* Nb(CH3)3Cl2 adsorbed on Si-terminated NbSi2(10-12) precovered with 16.9 Nb per nm², 1.53 nm² cell: RPBE//rev-vdW-DF2 (remark: the same calculation in rev-vdW-DF2 missed its lab check on clean surfaces; the surface itself rearranges; the layer rearranges into a lower form than its reference; an adsorbed state may be short-lived; it may split as it lands; the layer is metastable) adsorption energy (negative if bound) -3.31 eV, change in adsorption energy from the clean surface (positive if weaker) -3.73 eV
* glassy Y2Si2O7, one Ar atom: PBE0-D3(BJ) on r2SCAN+rVV10 geometries (remark: not checked against measurements; a learned potential made the glass) solution energy at the lowest site (from the free gas, negative if bound, median over 5 cells) 0.52 eV
* (110)-oriented germanium with hydrogen surface termination outside the reaction site, band of the scissor of BH2 bonded to two Ge (one mode per cell) at the reacting site after the step B2H6(g) → BH3* + BH3(g) (at two bonded surface atoms (bare Ge and bare Ge)), 1.4 nm² supercell: rev-vdW-DF2 (remark: the product may have lower forms) harmonic wavenumber 1027 cm-1
* hydroxylated α-cristobalite SiO2(101) (4.9 OH/nm², single silanols), etch step (*O)3Si(CF3) + HF(g) + H2O(g) → (*O)3SiF + CHF3(g) + H2O(g) (HF replacing CF3, with H2O as the proton's relay), 1.63 nm² supercell: r2SCAN+rVV10 highest occupied level of the slab (before the step, relative to vacuum) -8.40 eV, lowest unoccupied level of the slab (before the step, relative to vacuum) -1.66 eV, highest occupied level of the slab (after the step, with any gaseous product gone, relative to vacuum) -8.21 eV, lowest unoccupied level of the slab (after the step, with any gaseous product gone, relative to vacuum) -1.53 eV
* hydroxylated monoclinic HfO2 (-111) facet with 2.3 terminal OH and 2.3 μ-OH groups per nm², C atom (in C2H6Al; bonded to 3 H and Al) of the adsorbed product of the step O-H* + AlMe3 → O-AlMe2* + CH4, surface coverage 0.76 nm⁻²: r2SCAN+rVV10 (remark: the product may have lower forms) shortest bond length C-H 1.09 Å, longest bond length C-H 1.10 Å, bond length C-Al 1.95 Å, height above the adsorbate-free surface's top heavy atom 2.2 Å
* an extra Zn atom in amorphous SiOCN with 11% H, charge 0, mean over cells: r²SCAN (remark: the glass is a bond-switching model; an electronic state is unsure) Bader charge of Zn (at the transition state of migration) 0.64 e, net spin moment (at the transition state of migration) 0.0 μB, distance from Zn to its nearest atom (at the transition state of migration) 1.75 Å, strain energy of the glass (at the transition state of migration) 4.07 eV
* t-HfO2:La (P42/nmc) with 6.25% La on the cation sublattice and 1.56% charge-compensating V_O on the O sublattice, film constrained in plane to the (111) net of the polar phase, biaxially strained by +3%, own lowest-energy orientation, alloy modeled by one Hf30La2O63 SQS: r2SCAN+rVV10 (remark: this method missed its lab check; the tetragonal cell is distorted, and is tetragonal only on average) energy relative to the polar Pca21 film -0.4 meV per formula unit
* indium gallium oxide (amorphous, 2 In per 1 Ga), In atom (bonded to 4 O at 1.99 to 2.20 Å), quenched, defect-free, sample ID 5: r²SCAN (remark: such values missed their lab check, which had only other elements; a learned potential made the glass) quadrupole coupling C_Q of ¹¹⁵In -348 MHz, field-gradient asymmetry η 0.55
* amorphous In-Zn oxide (In:Zn = 1:3), O atom (of a hydroxyl; neighbours Zn at 1.99 Å (which has 4 O), Zn at 1.99 Å (3 O), Zn at 2.25 Å (4 O); H at 0.993 Å; 0.99 Å from the defect) at an O vacancy holding two H (charge +2; as one H on metal and a hydroxyl; the missing O was bonded to 4 Zn; nearest metals Zn at 1.9 Å, Zn at 1.9 Å, Zn at 2.1 Å, Zn at 3.2 Å and Zn at 3.4 Å): HSE06 on r2SCAN geometries (remark: such values missed their lab check; a learned potential made the glass; the sign means little, as η is near 1) quadrupole coupling C_Q of ¹⁷O -4.56 MHz, field-gradient asymmetry η 0.92
* SiH3SiH2SiH2 on PF3-covered, Si-terminated CoSi2(111) (PF3 coverage 1.8 nm⁻²), 1.12 nm² surface supercell: rev-vdW-DF2 net Bader charge on the adsorbate -0.07 e, work function change on adsorption -0.39 eV, highest harmonic wavenumber of the adsorbate 2182 cm-1
* ZnSe, nearest-neighbor H_i–Cl_Se pair, ground-state configuration in each charge state: HSE06 (remark: not checked against measurements) lowest principal value of the elastic dipole (positive if it expands the crystal) (charge 0) -2.3 eV, middle principal value of the elastic dipole (positive if it expands the crystal) (charge 0) 3.5 eV, highest principal value of the elastic dipole (positive if it expands the crystal) (charge 0) 4.9 eV
* β-Si3N4(0001) terminated with 6.0 NH2 and 6.0 NH groups per nm², reaction N-Si(NCO)3* + NH3 → N-Si(NCO)2(NH2)* + HNCO (co-reactant's ligand exchange; following N-H* + Si(NCO)4 → N-Si(NCO)3* + HNCO; the grafted Si is bonded to one NH of the surface), 1.50 nm² surface cell: transition-state theory on r2SCAN+rVV10 (remark: this method missed its lab check on barriers; a higher saddle may lie on the way; the products lie above the transition state) log10 of the rate constant of crossing the barrier in s⁻¹ (from the adsorbed state, 300 °C) 7.0, log10 of the rate constant of crossing the barrier in s⁻¹ (from the adsorbed state, 400 °C) 7.6
* N on O's site with added H near the interface of amorphous Al2O3 on ZnO(11-20), 2.3 Å deep in ZnO, measured from interface 1: r²SCAN (remark: one site in one model; not checked against measurements) passivation reaction energy (negative if exothermic) exchanging atoms with H2 molecules (Fermi level at mid-gap of ZnO) -1.63 eV
* polar orthorhombic (Pca21) Hf0.5Zr0.5O2 with N on 3.12% of the anion sites and compensating vacancies on 1.56% of the O sites, (111) film, +2% biaxial strain, Hf16Zr16O61N2 SQS cell, homogeneous polarization switching via Pbcm with O crossing the cation planes: PBEsol (remark: the same calculation in r2SCAN+rVV10 missed its lab check; real films switch at far lower fields) intrinsic coercive field from the path's steepest slope (forward) 18.1 MV/cm, intrinsic coercive field from the path's steepest slope (backward) 17.1 MV/cm
* transformation of HBr plus Al(OH)2(NH2)(H2O) into NH3 plus AlBr(OH)2(H2O) under aqueous conditions, 1 mol dm⁻³ in pure water, undissociated forms, no explicit solvent: LC-ωPBE-D3(BJ)/SMD//B3LYP-D4 (remark: checked against only a few measurements) Gibbs energy of reaction at 25 °C -8.8 kJ/mol
* vacuum-separated Hf0.5Zr0.5O2 (001) slab containing 4 cation planes and constructed from the non-centrosymmetric orthorhombic structure (space group Pca2_1), spontaneous polarization along c, Hf and Zr on alternating atomic planes, 1 × 2 lateral cell, positive face gains and negative face loses 1 O²⁻ per 53 Å²: one-shot HSE06 on r2SCAN+rVV10 orbitals and geometries (remark: not checked against measurements; it may have no barrier to the lower form; only metastable; the k-mesh can miss a band edge) ionisation energy (polarization's positive face) 7.81 eV, electron affinity (polarization's positive face) 3.12 eV, electron affinity (polarization's negative face) 3.39 eV
* oxidative addition RhCl(CO)(g) + Cl2(g) → RhCl3(CO)(g): CCSD(T)//ωB97X-D3(BJ) (remark: the same calculation in ωB97M-V missed its lab check on transition metals' reaction enthalpies) reaction enthalpy at 298 K -214.1 kJ/mol
* amorphous mixed oxide of indium, gallium and zinc in the atomic proportions 3:1:2, O atom (neighbours Ga at 1.86 Å (which has 4 O), Ga at 1.88 Å (4 O), Ga at 1.89 Å (3 O); 3.09 Å from the defect) at an O vacancy with one H 3.6 Å away (charge 0; as H on metal; the missing O was bonded to 3 In and 1 Ga; the metals nearest to the vacant site are Zn at 1.7 Å, Ga at 1.8 Å, In at 2.5 Å, Zn at 2.9 Å and Zn at 3.5 Å): r²SCAN (remark: not checked against measurements; a learned potential made the glass; this form is never the stable one in HSE06) isotropic ¹⁷O hyperfine coupling -62.5 MHz, principal ¹⁷O hyperfine value (smallest in size) -53.2 MHz, principal ¹⁷O hyperfine value (middle in size) -53.6 MHz, principal ¹⁷O hyperfine value (largest in size) -80.6 MHz
* diamond (C), nearest-neighbor O_C–O_C pair, charge +1, spin 1/2, about Cs symmetry, nucleus: O with 3 C at 1.50 to 1.53 Å, part of the defect, 2.99 Å from the atom with the most spin: HSE06 isotropic ¹⁷O hyperfine coupling a -13.0 MHz, axial ¹⁷O hyperfine coupling b (A∥ = a + 2b) -0.45 MHz, quadrupole coupling eQVzz/h of ¹⁷O 15.7 MHz, field-gradient asymmetry η 0.00, net spin on the atom (in its Voronoi cell) 0.002 electrons, net s spin on the atom (in its PAW sphere) 0.001 electrons
* IrSi (Pnma), Nb in solid solution, Δμi ≤ 0 and vacancy E_f ≥ 0 as the only bounds on the rich limits, no limits from other compounds: RPBE on r2SCAN geometries (remark: the same calculation in r2SCAN missed its lab check; this route is in doubt) equilibrium activation energy of diffusion by Ir vacancies, from its most stable site (Ir-rich) 5.04 eV, equilibrium activation energy of diffusion by Ir vacancies, from its most stable site (Si-rich) 2.97 eV
* lone F ad-atom on Mo(100): PBEsol distance to the nearest Mo atom (at its lowest site) 2.11 Å, height above the clean surface's outermost atom (at its lowest site) 1.54 Å, Bader charge (at its lowest site) -0.71 e, magnitude of its Hirshfeld spin moment (at its lowest site) 0.00 μB
* clean Si(111)-(2×2) adatom surface, band of the antisymmetric deformation of GeH3 bonded to Si (4 modes per cell) at the reacting site after the step Ge2H6(g) → GeH3* + GeH3* (at an adatom and the nearest rest atom (bare Si and bare Si)), 1.5 nm² supercell: PBEsol (remark: not checked against measurements; the product may have lower forms) infrared intensity (per cell, field normal to the surface) 0.0 km/mol
* transition state 2 of the aqueous Si(OH)3-NH2 + HF reaction (Si-N cleavage, silicon nitride cluster model), 2 further explicit waters, etchant at 1 mol/L, associative path; at this point: Si-N breaks: ωB97M-V/SMD//B3LYP-D4 Si-N Wiberg bond order (bond to the leaving group) 0.22, intrinsic atomic orbital charge on the central Si 1.94 e, intrinsic atomic orbital charge on the leaving N -0.81 e
* ZrCl4 adsorbed on bare Ru(10-10), coverage 1.09 per nm², intact: rev-vdW-DF2 shortest bond from adsorbate Zr to surface Ru 2.58 Å
* zinc-blende InAs (F-43m), Pb on In's site, charge +1: r²SCAN distance from Pb to As (the 4 nearest As) 2.72 Å
* gas-phase ion-pair formation e⁻ + TeCl(NHtBu) → TeCl⁻ + NHtBu⁺ (rearranged) + e⁻: CCSD(T)//ωB97X-D3(BJ) (remark: not checked against measurements) thermochemical threshold energy at 0 K 5.00 eV
* amorphous In-Ga-Zn oxide (In:Ga:Zn = 3:2:1), O atom (neighbours Zn at 1.99 Å (which has 4 O), In at 2.16 Å (5 O), In at 2.17 Å (6 O), In at 2.46 Å (3 O); 2.4 Å from the defect) at an O vacancy (charge 0; the missing O was bonded to 3 In and 1 Ga; nearest metals In at 1.4 Å, Ga at 2.1 Å, In at 2.3 Å, In at 2.6 Å and Zn at 3.3 Å): LAK with a full core hole on r2SCAN geometries (remark: such values missed their lab check; a learned potential made the glass; it may ionize in a larger cell) shift of the onset of the O K-edge absorption (relative to the same atom without the defect) -0.08 eV, shift of the centroid of the O K-edge absorption (relative to the same atom without the defect) -0.14 eV
* H diffusion along the coincidence interface of Ru(0001) with O-terminated α-quartz SiO2(0001), 13:4 surface unit cells, twist angle 13.9°, in-plane strain in SiO2 of -0.9% and -0.9%: PBEsol (remark: the same calculation in r2SCAN missed its lab check; an idealized interface; metastable, as the host can rebuild around the defect; some host atoms leave their sites in the lowest form; includes a shift of the silica, which depends on the coverage) segregation energy from its most stable site in bulk Ru (negative if bound) -1.22 eV
* outward diffusion of B at the Ni-terminated δ-Ni2Si(100) surface, b<a<c, 1.9 B/nm², from the preferred site 2.15–4.3 Å below the surface up to the preferred site no deeper than 2.15 Å: r2SCAN+rVV10 on rescaled rev-vdW-DF2 geometries (remark: not checked against measurements; a host atom moved far off its site; metastable, as a structure with a displaced host atom lies lower; a whole plane shifted sideways, so it may depend on the slab's size) overall barrier (without zero-point energy) 0.60 eV
* amorphous In-Zn oxide (In:Zn = 5:1), O atom (bonded to 3 In and 1 Zn; 3.82 Å from the defect) at interstitial H (charge +1; as a hydroxyl; nearest metals Zn at 2.5 Å, In at 2.6 Å, In at 2.7 Å, In at 2.9 Å and In at 3.1 Å): r²SCAN (remark: not checked against measurements; a learned potential made the glass; without the cell's charged background, about 0.2 eV higher per unit of positive charge; with the core hole its sign may differ) initial-state O 1s binding-energy shift (relative to its element's mean in the defect-free film) 0.32 eV, initial-state O 1s binding-energy shift (relative to the same atom without the defect) 0.02 eV
* one carbon atom introduced into the amorphous Ta75Si25 structure, one supercell, lowest-energy site, neighbors Ta 2.15, Ta 2.16, Ta 2.16, Ta 2.18, Ta 2.23, Ta 2.30 Å: r²SCAN (remark: a learned potential made the glass) vibrational frequency of C in the fixed host (lowest of three modes) 548 cm⁻¹, vibrational frequency of C in the fixed host (middle of three modes) 627 cm⁻¹, vibrational frequency of C in the fixed host (highest of three modes) 673 cm⁻¹
* (001)-oriented monoclinic ZrO2 after surface hydroxylation (7.5 × 10¹⁴ OH/cm² in bridging sites), surface O atom (bonded to 2 Zr, and to Si of the adsorbate; accepting an H bond from O; 0.1 Å below the adsorbate-free surface's top heavy atom) beside reacted SiMe3Cl (split into C3H9Si (on O) and Cl (on Zr)), surface coverage 0.93 nm⁻²: PBEsol ΔSCF on r2SCAN+rVV10 geometries (remark: its lab check passed, but had no case like this; other products may be lower) core-level O 1s binding energy (from the vacuum level of the adsorbate-free surface, calibrated to one measured line) 536.01 eV, core-level O 1s binding-energy shift (relative to the substrate's own line) 0.88 eV